- (11̄1)-oriented BiSb₇F₄₀ surface [P1̄]: r2SCAN+rVV10 ionization potential (IP) 10.83 eV
- cobalt arsenide (CoAs) [P6₃/mmc], (213̄0) surface: r2SCAN meta-GGA vacuum work function 4.94 eV
- TlAgO₂ [R3̄m]: HSE06 hybrid DFT net magnetization 0.00 μB per atom
- (021)-oriented HfPdAu₂ surface [Pmmn]: r2SCAN meta-GGA specific surface energy 1.40 J/m2
- SrAg₂SnSe₄ [I222]: r2SCAN+rVV10 volume 26.5 A^3/atom
- (012)-oriented UMoC₂ surface [Pnma]: r2SCAN meta-GGA vacuum work function 2.81 eV
- HfTi₃Sb₂ [I4mm]: r2SCAN meta-GGA incompressibility 123 GPa
- MgPd6In [Fm-3m]: r2SCAN meta-GGA calculated band gap Eg 0.00 eV
- Ti3P-type Nb₃Si: r2SCAN meta-GGA mean formation energy of a set of vacancies 3.00 eV
- La₂₃CoAl₇₂ [P6̄m2], nonmagnetic calculation: r2SCAN meta-GGA D_calc 4.08 g/cm³, E_coh per atom 4.10 eV atom⁻¹, N(EF) 0.405 per eV per atom
- Na₂TlGdCl₆ [R3̄]: r2SCAN meta-GGA D_calc 3.39 g/cm³, energy above the lowest-energy combination of other phases 40 meV per atom, E_coh per atom 3.71 eV atom⁻¹
- BaAgBi [P6₃/mmc]: r2SCAN+rVV10 elastic shear modulus 26 GPa, Young's modulus (Y) 65 GPa
- Y₃Si₆N₁₁ [P4bm]: HSE06 hybrid DFT calculated band gap Eg 4.31 eV
- ScWO₄ [Cmmm]: r2SCAN+U volume 11.7 A^3/atom
- Sr₂₁Co₁₄O₄₃ [C2/m]: r2SCAN meta-GGA volume 13.4 A^3/atom
- (111)-oriented L12 Mg₃In surface: r2SCAN meta-GGA specific surface energy 0.55 J/m2
- (101̄2)-oriented Rh₃BSb surface [P6₃/mmc]: r2SCAN meta-GGA specific surface energy 1.68 J/m2
- Hf₄AlC₂ [Cmcm], dilute Si dopant: r2SCAN meta-GGA enthalpy of solution of Si substituting for C 0.08 eV, solution energy of Si on the C site at saturation 2.08 eV, ΔV per Si-for-C substitution 14.1 Å^3
- lithium metathioborate (LiBS₂) [I4̄2d]: r2SCAN meta-GGA volume 14.8 A^3/atom
- CuZnGaSe3 [Cm]: r2SCAN meta-GGA elastic shear modulus 31 GPa, Young's modulus (Y) 80 GPa
- ErNiIn [P6̄2m]: DFT (PBEsol) D_calc 9.96 g/cm³, energy above the lowest-energy combination of other phases 1 meV per atom, N(EF) 0.87 per eV per atom
- Ga₂AlAsTe₃ [Cc]: r2SCAN+rVV10 formation enthalpy -0.43 eV atom⁻¹
- Ni₇AlS₁₆ [R3̄]: r2SCAN meta-GGA (remark: the magnetic order is undecided) maximum local magnetic moment 1.31 Bohr magnetons, spontaneous magnetization 0.06 T, energy of the lowest non-ferromagnetic order relative to the ferromagnetic state -65 meV per magnetic atom
- RbSc₃S₄ [P6₃/mmc]: r2SCAN meta-GGA incompressibility 71 GPa